{"compound": "gas-phase conversion of Hf(CH₃O)₃F to Hf(CH₃O)₄ via protonolysis by CH₃OH with release of HF", "method": "transition-state theory with Eckart tunneling on ωB97M-V//ωB97X-D3(BJ)", "remark": "this method missed its lab check on rates; in ωB97M-V at 300 °C it's limited by the products' separation, so only an upper bound", "log₁₀ of the rate coefficient in cm³ molecule⁻¹ s⁻¹ at 100 °C in the high-pressure limit": -17.4, "log₁₀ of the rate coefficient in cm³ molecule⁻¹ s⁻¹ at 200 °C in the high-pressure limit": -16.1, "log₁₀ of the rate coefficient in cm³ molecule⁻¹ s⁻¹ at 300 °C in the high-pressure limit": -15.3, "log₁₀ of the rate coefficient in cm³ molecule⁻¹ s⁻¹ at 400 °C in the high-pressure limit": -14.9}
{"compound": "diffusion of the pair of substitutional Si and a vacancy on Ta sites along the (10-13) twin boundary in WC-type TaN", "method": "DFT-r2SCAN", "remark": "not checked against measurements", "migration energy barrier in the [12̄10] direction [eV]": 2.53, "migration energy barrier in the [303̄2̄] direction [eV]": 5.90}
{"compound": "amorphous In-Zn oxide (In:Zn = 1:2)", "system": "mean spectrum of 8 random O atoms, defect-free, quenched sample 6, 1 eV broadening, energy scale calibrated to ZnO's measured peak", "method": "LAK with a full core hole on r2SCAN geometries", "remark": "not checked against measurements; a learned potential made the glass", "O K-edge XAS peak cross-section (1st of 2 peaks) [Mb]": 0.89, "X-ray absorption cross-section σ at the 2nd of 2 O K-edge peaks [Mb]": 0.77}
{"compound": "amorphous In-Ga oxide (In:Ga = 1:5)", "system": "O atom (of a hydroxyl; neighbours Ga at 1.96 Å (which has 5 O), Ga at 2.20 Å (6 O), In at 2.34 Å (4 O); H at 0.970 Å; 0.97 Å from the defect) at interstitial H (charge -1; as a hydroxyl; nearest metals Ga at 2.3 Å, Ga at 2.7 Å, Ga at 2.7 Å, Ga at 2.7 Å and In at 2.8 Å)", "method": "HSE06 on r2SCAN geometries", "remark": "such values missed their lab check; a learned potential made the glass; metals trap two of the electrons, and in HSE06 such forms are almost never as stable as charge +1; includes a lasting rearrangement of the glass; the sign means little, as η is near 1", "C_Q(¹⁷O) [MHz]": -5.87, "EFG tensor asymmetry": 0.93}
{"compound": "α-cristobalite SiO2(101) with 4.9 single silanols per nm²", "system": "band of the antisymmetric C-H stretch of CH3 bonded to Si (6 modes per cell) at the reacting site before the step O-SiMe3* + GaMe3 → O-GaMe2* + SiMe4 (earlier: SiMe3(NMe2) binds at O-H and loses NMe2 as HNMe2), 1.6 nm² cell", "method": "rev-vdW-DF2", "remark": "such values missed their lab check in r2SCAN+rVV10", "harmonic band position averaged over modes with intensities as weights [cm⁻¹]": 3010}
{"compound": "polar o-HfO₂ with 6.25% of the cations replaced by Mg and 3.12% of the O sites left vacant as compensation", "system": "(111) film, εxx = εyy = -2%, single SQS cell (Hf₃₀Mg₂O₆₂)", "method": "DFT (LDA)", "remark": "not checked against measurements", "cell length a [Å]": 5.125, "unit-cell parameter b [Å]": 4.954, "cell parameter c [Å]": 4.975}
{"compound": "second activated complex formed when an aqueous OH⁻ ion cleaves the silicon–germanium bond of the SiGe model compound SiH₂(GeH₃)-GeH₃", "system": "no further explicit waters, etchant at 1 mol/L, associative path; at this point: Si-Ge breaks", "method": "B3LYP-D4/C-PCM", "Si–Ge distance to the leaving group [Å]": 2.856, "imaginary frequency magnitude [cm⁻¹]": 36}
{"compound": "the gas-phase dissociative electron attachment e⁻ + Pd(NH2)(acac) → Pd(acac)⁻ + NH2", "system": "acac: acetylacetonato", "method": "ωB97M-V//ωB97X-D3(BJ)", "remark": "not checked against measurements", "0 K thermochemical limit for the reaction [eV]": 1.24}
{"compound": "Zn4SeS3", "space_group": "P-43m", "system": "Ru on Zn's site, an ordered alloy", "method": "DD-RSH-CAM", "photoluminescence linewidth at 300 K for recombination of a valence-band hole with the defect in charge state -1 [eV]": 0.27}
{"compound": "magnesium aluminate spinel", "system": "Zn-for-Al substitution (ZnAl)", "method": "DFT-r2SCAN", "Bader charge of the Zn atom in charge state -1 [e]": 1.34}
{"compound": "elementary step HCN* + * → CH* + N* on NiAl(100) with Al termination", "method": "r2SCAN+rVV10//rev-vdW-DF2", "remark": "the same calculation in rev-vdW-DF2 missed its lab check", "activation energy from the adsorbed reactant [eV]": 1.37, "transition-state level on the energy profile, with the gas-phase reactant as zero [eV]": -1.20}
{"compound": "free-standing Hf₀.₅Zr₀.₅O₂ slab (parent phase: polar orthorhombic Pca21, orientation: (101), cation layers: 8)", "system": "peroxide-forming O adatoms at a coverage of 1 per 37 Å² on each side, polar axis along [001], Hf and Zr on alternating planes", "method": "r2SCAN+rVV10", "remark": "not checked against measurements; it may have no barrier to the lower form; only metastable; the k-mesh can miss a band edge", "IP of the P+ surface [eV]": 4.71, "ionization potential of the negatively polarized surface [eV]": 6.92, "electron affinity (positive polarization face) [eV]": 2.33, "electron affinity χ of the negatively poled surface [eV]": 4.54, "calculated band gap (counting any surface states) [eV]": 2.38}
{"compound": "AlAs", "space_group": "F-43m", "system": "under a constant hydrostatic pressure of 8 GPa, in tension along [100], other stresses relaxed, stress and strain counted from the hydrostatic state", "method": "DFT-r2SCAN", "strain enthalpy at 1% tensile strain [meV/atom]": 0.5, "strain enthalpy at 2.5% tensile strain [meV/atom]": 3.4, "strain enthalpy at 5% tensile strain [meV/atom]": 14.1, "strain enthalpy at 7.5% tensile strain [meV/atom]": 32.6, "strain enthalpy at 10% tensile strain [meV/atom]": 59.4, "strain enthalpy at 12.5% tensile strain [meV/atom]": 95.0}
{"compound": "tetragonal strontium titanate", "system": "Ru-for-Ti substitution (RuTi), spin-1 center in the +2 charge state, symmetry close to C1", "method": "PBEsol on HSE06 geometries", "remark": "some of the distortion may be the host's own", "net unpaired spin on all oxygen atoms combined [electrons]": 0.81, "net unpaired spin on all ruthenium atoms combined [electrons]": 1.11, "net unpaired spin on all strontium atoms combined [electrons]": 0.03, "net unpaired spin on all titanium atoms combined [electrons]": 0.05}
{"compound": "a-InGaO (In:Ga = 1:2)", "system": "O atom (of those within 4 Å) whose 1s level changes most at an O vacancy (charge +2)", "method": "r2SCAN with half a core hole", "remark": "such values missed their lab check; a learned potential made the glass; some sites include a lasting rearrangement of the glass", "mean O K-edge XAS centroid shift for the 6 sites bonded to 2 In and 2 Ga, relative to the same atom in the defect-free structure [eV]": -0.30, "mean O K-edge XAS centroid shift for the 16 sites bonded to 1 In and 2 Ga, relative to the same atom in the defect-free structure [eV]": -0.17}
{"compound": "zinc blende silicon carbide", "system": "Mg-for-Si substitution (MgSi), 3C polytype, charge -1, spin 1/2, about C3v symmetry, nucleus: Si with 4 C at 1.82 to 1.90 Å, 3.78 Å from the atom with the most spin, mean of 6 alike", "method": "PBEsol on HSE06 geometries", "Voronoi spin population of the atom [electrons]": 0.000}
{"compound": "a shorted capacitor of tetragonal (P4mm) PbZr0.5Ti0.5O3 (001) between Al(001) electrodes", "system": "16 cation planes thick, ending in (Zr,Ti)O2 below and PbO above, ordered alloy, fcc Al strained to fit the film, abrupt single-domain model", "method": "TASK on r2SCAN+rVV10 geometries", "remark": "not checked against measurements; an electrode reconstructed; carriers spilled into the film in r2SCAN+rVV10, so barriers and fields reflect a pinned band edge, not the interface", "average electron barrier of the two contacts, poled up minus poled down [eV]": -0.78}
{"compound": "the reaction TiCpCl3* → Ti(cyclo[CCHCHCHCH])Cl3* + H* on Al-terminated Al3Ti(110) precovered with 8.6 Cl per nm²", "system": "1.4 nm² cell", "method": "harmonic transition-state theory on optB88-vdW//rev-vdW-DF2", "remark": "the same calculation in rev-vdW-DF2 missed its lab check on clean surfaces' barriers; the surface itself rearranges; an adsorbed state may be short-lived; the layer rearranges into a higher form than its reference, and a lower one may exist; may include a further rebuilding of the surface; the layer is metastable; may be too fast, as any rise to the separated fragments isn't counted", "log10(k1/s⁻¹), forward step, T = 200 °C": -9.2, "log10(k1/s⁻¹), forward step, T = 300 °C": -5.5, "log10(k1/s⁻¹), forward step, T = 400 °C": -2.8}
{"compound": "ordered AlSb₀.₅As₀.₅", "space_group": "P4̄m2", "system": "Si in an interstitial position (Siᵢ), chemically ordered alloy", "method": "r2SCAN+rVV10", "r_min(Si–Al), charge state q = 0 [Å]": 2.32}
{"compound": "the reaction HCl* → Cl* + H* on Si-terminated PtSi(011) (axes b < a < c) precovered with 7.6 Pt per nm²", "system": "1.58 nm² cell", "method": "harmonic transition-state theory on optB88-vdW//rev-vdW-DF2", "remark": "the same calculation in rev-vdW-DF2 missed its lab check on clean surfaces' barriers; the layer has a lower arrangement that the search missed; the saddle has no imaginary mode on a rigid slab", "base-10 logarithm of the reactive sticking coefficient at 300 °C": 0.0}
{"compound": "the reactant complex of the gas-phase protolysis Al(CH3CH(CH3)O)(CH3)2 + HBr → Al(CH3)2Br + CH3CH(CH3)OH", "system": "singlet", "method": "r2SCAN-D4//ωB97X-D3(BJ)", "remark": "not checked against measurements", "relative enthalpy at 298 K (vs. separated reactants) [kJ mol⁻¹]": -35.8}
{"compound": "rutile germanium dioxide", "system": "W-for-Ge substitution (WGe), charge +1, spin 1/2, about D2h symmetry, nucleus: Ge with 6 O at 1.85 to 1.92 Å, 2.95 Å from the atom with the most spin, mean of 2 alike", "method": "DFT-HSE06", "remark": "the sign means little, as η is near 1", "⁷³Ge NQCC (eQV_zz/h) [MHz]": -19.0, "asymmetry parameter of the electric-field-gradient (EFG) tensor": 0.90}
{"compound": "amorphous mixed oxide of indium, gallium and zinc in the atomic proportions 3:1:2", "system": "O atom (bonded to 2 In and 2 Zn; to 1 In and 3 Zn without the defect; 2.92 Å from the defect) at interstitial H (charge -1; as a hydroxyl; nearest metals In at 2.5 Å, In at 2.6 Å, Zn at 2.6 Å, Zn at 2.7 Å and Zn at 2.7 Å)", "method": "LAK on r2SCAN geometries", "remark": "such values missed their lab check; a learned potential made the glass; metals trap two of the electrons, and in HSE06 such forms are almost never as stable as charge +1; includes a lasting rearrangement of the glass", "C_Q(¹⁷O) [MHz]": -3.72}
{"compound": "a-GaZnO (Ga:Zn = 1:2)", "system": "Ga atom (bonded to 4 O; 3.38 Å from the defect) at an O vacancy holding two H (charge 0; as two H on metals; the missing O was bonded to 2 Ga and 1 Zn; nearest metals Zn at 1.7 Å, Ga at 2.3 Å, Ga at 2.3 Å, Zn at 3.4 Å and Ga at 3.4 Å)", "method": "LAK on r2SCAN geometries", "remark": "such values missed their lab check; a learned potential made the glass", "⁷¹Ga quadrupolar coupling constant C_Q [MHz]": 15.8}